Compound	Case	Theory	Remark	Result
dimerized Si(100) (2×1) fully covered by OH/H pairs, one per dimer, with the OH groups in line along one side of the row	C atom (in C7H6O; bonded to H, O and C, and to Si of the surface) of reacted benzaldehyde (inserted into a surface Si-Si bond), surface coverage 0.85 nm⁻²	r2SCAN on r2SCAN+rVV10 geometries	other products may be lower	ground-state partial charge on C from Bader analysis -0.11 e; QTAIM charge of C in the presence of the core hole, including the hole's charge -0.83 e; ΔN_Bader of the adsorbate (core-hole state minus ground state, overestimates charge transfer) 0.34
atomic S on the Si-terminated C54-TiSi2(111) surface	axes a < b < c, 1.5 S atoms/nm², most stable site	rev-vdW-DF2	the clean surface is partly reconstructed	maximum host-atom displacement 0.48 Å; E_strain(host) 0.36 eV